| compound | symmetry | method | enthalpy of formation [eV atom⁻¹] |
|---|---|---|---|
| Pb3SiSe | P3m1, no. 156 | DFT (PBE) | 0.03 |
| InGaSeTe | Amm2, no. 38 | MACE-MPA-0 (machine-learned potential) | -0.41 |